Calculated properties

trigonal ordered GaTe0.375Se0.625 (P3m1) was studied in r²SCAN+rVV10 (remark: doubtful: it includes the strain energy of another functional's geometry), where its formation energy equals -0.54 eV atom⁻¹.
Within DFT (r2SCAN), monoclinic WTa3As4 (Cc) is found to have a formation energy of -0.44 eV atom⁻¹.
Within SCAN, a two-dimensional crystal of orthorhombic ordered GeSe0.5Te0.5 (Pmc2_1) (1 layer) (remark: doubtful: it includes the strain energy of another functional's geometry) is found to have a formation energy of -0.01 eV atom⁻¹.
Within r²SCAN+rVV10, trigonal AgIr2Mg6 (P-3m1) (remark: doubtful: it includes the strain energy of another functional's geometry) is found to have a formation energy of -0.28 eV atom⁻¹.
Within MACE-MPA-0 (machine-learned potential), tetragonal Sn2InZr (P4/mmm) is found to have a formation energy of -0.24 eV atom⁻¹.
Within hybrid DFT (HSE06), tetragonal Bi2SnMg (I-42d) is found to have a formation energy of -0.06 eV atom⁻¹.
Within DFT (LDA), tetragonal HfGeO4 (P4/nbm) (remark: doubtful: it includes the strain energy of another functional's geometry) is found to have a formation energy of -2.99 eV atom⁻¹.
Within hybrid DFT (HSE06), orthorhombic Ga2ZnSr (Cmcm) (remark: doubtful: it includes the strain energy of another functional's geometry) is found to have a formation energy of -0.33 eV atom⁻¹.
Hf2AgCu (P4mm) was studied in MACE-MPA-0 (machine-learned potential), where its formation energy equals -0.14 eV atom⁻¹.
monoclinic ZnPt4Ir2La2 (C2/m) was studied in PET-OMAD-S (machine-learned potential), where its formation energy equals -0.59 eV atom⁻¹.
cubic ordered KI0.25Cl0.75 (Pm-3m) was studied in DFT (r2SCAN), where its formation energy equals -2.09 eV atom⁻¹.
Cs2TlSb (Imm2) was studied in DFT (PBEsol), where its formation energy equals -0.35 eV atom⁻¹.
Within PET-MAD-S 1.6+D3(BJ) (machine-learned potential), monoclinic Zr2N2AtI (C2/c) is found to have a formation energy of -1.71 eV atom⁻¹.
Within hybrid DFT (HSE06), Hf3Ir3Co3AlIn2 (Imm2) is found to have a formation energy of -0.81 eV atom⁻¹.
orthorhombic B3Si (Imma) was studied in DFT (r2SCAN), where its formation energy equals -0.04 eV atom⁻¹.
chalcopyrite AgAlS2 (I-42d) was studied in DFT (r2SCAN), where its formation energy equals -0.92 eV atom⁻¹.
Within TPSS, orthorhombic IrPTe (Pmn2_1) (remark: doubtful: it includes the strain energy of another functional's geometry) is found to have a formation energy of -0.40 eV atom⁻¹.
Within DFT (PBEsol), tetragonal ordered BeSn0.5Si0.5P2 (I-4) is found to have a formation energy of -0.30 eV atom⁻¹.
trigonal Au2AgNi9C3 (P-3m1) was studied in optPBE-vdW, where its formation energy equals 0.09 eV atom⁻¹.
Within DFT (r2SCAN), a sheet of YInI6 (C2) (1 layer) (remark: doubtful: it includes the strain energy of another functional's geometry) is found to have a formation energy of -1.29 eV atom⁻¹.
trigonal Al2Cu2Pt (P3m1) was studied in r²SCAN+SOC (remark: doubtful: it includes the strain energy of another functional's geometry), where its formation energy equals -0.48 eV atom⁻¹.
Within DFT (PBEsol), tetragonal Fe4ScAs2 (P4_2/mnm) is found to have a formation energy of -0.48 eV atom⁻¹.
rhombohedral SnMgF6 (R-3) was studied in OFR2 (remark: doubtful: it includes the strain energy of another functional's geometry), where its formation energy equals -2.86 eV atom⁻¹.
Within MACE-MPA-0 (machine-learned potential), tetragonal AuCo4Ru4 (I4/mmm) is found to have a formation energy of 0.23 eV atom⁻¹.